Simulation summary

tetragonal ZrIr2Zn (P4/mmm) / DFT (LDA) / density of states within about 0.2 eV of the Fermi level 0.216 states/eV per atom / mean Fermi velocity 5.877 10⁵ m/s
IrNi2ZnB (P4/mmm) / DFT (r2SCAN) / density of states within about 0.2 eV of the Fermi level 0.209 states/eV per atom
trigonal CuAu2BiIn (P3m1) / BEEF-vdW / density of states within about 0.2 eV of the Fermi level 0.383 states/eV per atom
tetragonal SrFe2C2 (I4/mmm) / DFT (r2SCAN) / density of states within about 0.2 eV of the Fermi level 0.549 states/eV per atom
Lu2PtO2 (I4/mmm), on the lattice of La2PtO2 / hybrid DFT (HSE06) / density of states within about 0.2 eV of the Fermi level 0.070 states/eV per atom
hexagonal Hf4SnPN2 (P-6m2) / DFT (LDA) / density of states within about 0.2 eV of the Fermi level 0.292 states/eV per atom
tetragonal Ag3AuAl4 (P4/mmm) / r²SCAN+SOC / density of states within about 0.2 eV of the Fermi level 0.240 states/eV per atom
Zr2PtPdGe2 (P-6m2) / DFT (LDA) / density of states within about 0.2 eV of the Fermi level 0.660 states/eV per atom
RhCd (P213), on the lattice of RhSn / HSE03 / density of states within about 0.2 eV of the Fermi level 0.714 states/eV per atom
tetragonal HfZr2Al (I4/mmm) / optB88-vdW / density of states within about 0.2 eV of the Fermi level 0.815 states/eV per atom / mean Fermi velocity 3.461 10⁵ m/s
hexagonal dinickel germanide (P63/mmc), -1% biaxial strain in the (0001) plane / hybrid DFT (HSE06) / density of states within about 0.2 eV of the Fermi level 0.402 states/eV per atom / energy relative to the unstrained cell 3.073 meV/atom / mean in-plane stress, positive in tension -4.467 GPa
tetragonal La2Co2SnSi (P4mm) / r²SCAN+rVV10 / density of states within about 0.2 eV of the Fermi level 0.572 states/eV per atom / spin polarisation near the Fermi level -22.08 % / largest spin moment on one atom 1.459 μB
rhombohedral Mg2AuN (R-3m) / DFT (PBEsol) / density of states within about 0.2 eV of the Fermi level 0.180 states/eV per atom / mean Fermi velocity 6.067 10⁵ m/s / shear modulus (Hill average) 36.80 GPa / Young's modulus (Hill average) 97.74 GPa / elastic constant C11 159.6 GPa / elastic constant C12 63.03 GPa
SnGe7C2 (I-4m2), +2% biaxial strain in the (100) plane / vdW-DF-cx (remark: doubtful) / density of states within about 0.2 eV of the Fermi level 0.300 states/eV per atom
rock-salt hafnium(IV) carbide (Fm-3m) / DFT (r2SCAN) / density of states within about 0.2 eV of the Fermi level 0.121 states/eV per atom / Drude plasma energy (mean over directions) 3.676 eV / resistivity times mean free path, ρλ (mean over directions) 27.93 10⁻¹⁶ Ω m²
rhombohedral LaLuSbTe (R3m) / MS1 / density of states within about 0.2 eV of the Fermi level 0.399 states/eV per atom / mean Fermi velocity 6.399 10⁵ m/s
Sc3RuAg2 (P4/mmm), +2% uniaxial strain along [001] / hybrid DFT (HSE06) / density of states within about 0.2 eV of the Fermi level 0.521 states/eV per atom / energy relative to the unstrained cell 2.218 meV/atom / uniaxial stress, positive in tension 1.987 GPa
ScAgZn2 (F-43m) / MS-B86bl / density of states within about 0.2 eV of the Fermi level 0.405 states/eV per atom / mean Fermi velocity 6.219 10⁵ m/s
tetragonal PtAgCuAl (P42/mmc) / HISS / density of states within about 0.2 eV of the Fermi level 0.310 states/eV per atom
orthorhombic WOF3 (Cmcm), +1.6% biaxial strain in the (100) plane / LAK / density of states within about 0.2 eV of the Fermi level 0.717 states/eV per atom
trigonal In3PSb2 (P3m1) / TASK / density of states within about 0.2 eV of the Fermi level 0.021 states/eV per atom
V3Rh (Pm-3n) / LAK (remark: doubtful: the average over energy may be far from the value at the Fermi level itself, and can even change the other way) / density of states within about 0.2 eV of the Fermi level 0.608 states/eV per atom
PdNiSn4 (R-3m) / hybrid DFT (HSE06) / density of states within about 0.2 eV of the Fermi level 0.314 states/eV per atom
tetragonal TiZr2Si2 (P4/mbm) / hybrid DFT (HSE06) / density of states within about 0.2 eV of the Fermi level 0.633 states/eV per atom
rhombohedral Ba2CoSn (R3m) / DFT (PBEsol) / density of states within about 0.2 eV of the Fermi level 1.104 states/eV per atom / mean Fermi velocity 1.884 10⁵ m/s / spin polarisation near the Fermi level -22.23 % / shear modulus (Hill average) 4.36 GPa / Young's modulus (Hill average) 11.95 GPa / elastic constant C11 37.93 GPa
HfMnPt2 (I4/mmm) / DFT (PBEsol) / density of states within about 0.2 eV of the Fermi level 0.654 states/eV per atom / mean Fermi velocity 4.289 10⁵ m/s / spin polarisation near the Fermi level -48.59 % / shear modulus (Hill average) 88.50 GPa / Young's modulus (Hill average) 231.6 GPa / elastic constant C11 262.4 GPa
monoclinic V2Ga3 (C2/m) / DFT (LDA) / density of states within about 0.2 eV of the Fermi level 0.460 states/eV per atom
tetragonal Sc4MoAl3 (I4/mmm) / DFT (LDA) / density of states within about 0.2 eV of the Fermi level 0.526 states/eV per atom
tetragonal Sr2CuCoSi2 (P-4m2) / r²SCAN+rVV10 / density of states within about 0.2 eV of the Fermi level 0.476 states/eV per atom / spin polarisation near the Fermi level 1.94 % / largest spin moment on one atom 1.262 μB
tetragonal ZrAu (P4/nmm) / DFT (PBEsol) / density of states within about 0.2 eV of the Fermi level 0.536 states/eV per atom / mean Fermi velocity 5.031 10⁵ m/s
orthorhombic ordered In0.5Al0.5Sb (Pmmn) / DFT (PBEsol) / density of states within about 0.2 eV of the Fermi level 0.393 states/eV per atom
tetragonal HfAlS (P4/nmm), on the lattice of HfGaS / DFT (r2SCAN) / density of states within about 0.2 eV of the Fermi level 0.304 states/eV per atom / Drude plasma energy (mean over directions) 4.565 eV / Drude plasma energy (in the basal plane) 5.498 eV / Drude plasma energy (along c) 1.429 eV / resistivity times mean free path, ρλ (mean over directions) 18.42 10⁻¹⁶ Ω m² / resistivity times mean free path, ρλ (in the basal plane) 13.24 10⁻¹⁶ Ω m²